compound  space group  method  remark  energy of formation [eV/atom]
ScB3N4  P-6m2  vdW-DF  doubtful: it includes the strain energy of another functional's geometry  -0.06